{"compound": "ZrAuZn2", "space_group": "F-43m", "method": "PBEsol", "formation energy [eV per atom]": -0.37}
{"compound": "TaPdZn2", "space_group": "P4/mmm", "method": "SevenNet-0 (machine-learned potential)", "remark": "doubtful: it relaxed to a cell whose proportions differ from the given one's by over 8%", "formation energy [eV per atom]": -0.32}